First-principles data

Formula & Theory & Remark & Real part of the refractive index at 1550 nm \\
\hline
a-Te-As-Ge-Sb (30 at.% As, 15 at.% Ge and 13 at.% Sb, balance Te) & r²SCAN with HSE06's shift & a learned potential made the glass & 4.648 \\
a-Se-Ge-In (21 at.% Ge and 5 at.% In, balance Se) & r²SCAN with HSE06's shift & a learned potential made the glass & 2.520 \\